## amorphous InGaZnO_x (In/Ga/Zn molar ratio 5/1/6), In atom (bonded to 5 O; 3.99 Å from the defect) at an O vacancy (charge 0; the missing O was bonded to 2 In and 2 Zn; nearest metals In at 1.7 Å, Zn at 1.7 Å, In at 2.4 Å, Zn at 2.7 Å and Zn at 3.1 Å)
HSE06 on r2SCAN geometries results
remark: such values missed their lab check, which had only other elements; a learned potential made the glass
¹¹⁵In nuclear quadrupole coupling constant (C_Q): 123 MHz